Calculated properties

Crystal; Symmetry; System; Method; Remark; Result
hexagonal SrRhAs; No. 194; neutral interstitial arsenic (As_i), pure-element reservoirs, 24-atom supercell; PET-OMat-S (machine-learned potential); -; formation energy E_f 0.6 eV
Co4Ni5Pt; Amm2; -; DFT-PBEsol; doubtful: it relaxed to a cell whose proportions differ from the given one's by over 8%; formation energy 0.0 eV per atom
orthorhombic RhAsS (010) surface; No. 29; 17.3 Å slab; revTPSS; -; theoretical minimum direct band gap 0.373 eV
monoclinic Sr6LiMgPd6; No. 12; -; r²SCAN+SOC; doubtful: it includes the strain energy of another functional's geometry; alloy formation enthalpy from the Cmcm parent compounds Sr3MgPd3 and Sr3LiPd3 -1.288 meV/atom
tetragonal LaCuAlSi2; No. 119; neutral vacancy on the aluminum sublattice (V_Al), pure-element reservoirs, 25-atom supercell; DFT-PBEsol; -; formation energy E_f 0.7 eV
rhombohedral KTlCl2; No. 166; neutral interstitial copper (Cu_i), 28-atom supercell; DFT-r2SCAN; -; max. displacement of host atoms 0.483 Å
fluorite UO2; -; nitrogen atom occupying an oxygen lattice site (N_O), site fraction 1/16; DFT-HSE06; doubtful: the cells may be in different spin or electronic states, so their differences needn't come from the stated change; "electronic DOS in a window of about ±0.4 eV centered on the Fermi energy 0.392 states/eV per atom; spin polarization ratio near the Fermi energy 100 %"
tetragonal HfTiNi2Ge4; No. 99; neutral hafnium-on-nickel antisite defect (Hf_Ni), pure-element reservoirs, 32-atom supercell; DFT-HSE06; doubtful: it includes the strain energy of another functional's geometry; formation energy E_f 0.8 eV